When rhombohedral FeCePb₂O₆ (R3) is calculated with r2SCAN+U, the NN Fe–O separation is 2.00 angstrom, the NN Ce–O separation is 2.23 angstrom and the NN Pb–O separation is 2.37 angstrom.

We ran DFT-r2SCAN on tetragonal Sn₂Pt₉Ni (P4/mmm) and found that its NN Ni–Pt separation is 2.73 angstrom, its shortest Pt–Pt distance is 2.73 angstrom and its NN Pt–Sn separation is 2.81 angstrom.